Simulation summary

Cs<sub>2</sub>Ga<sub>3</sub> (space group I4/mmm)
functional: DFT (PBEsol)
cell volume per atom: 30.7 Å³ per atom

NiAg7 (space group Fmmm)
functional: PET-OMat-S (machine-learned potential)
cell volume per atom: 16.9 Å³ per atom